DFT results

* CmS2 (P2_1/m, no. 11), +1.6% strain applied along the [001] axis: PBEsol longest distance from Cm to its first shell of neighbours 2.914 Å, mean transverse strain -0.309 %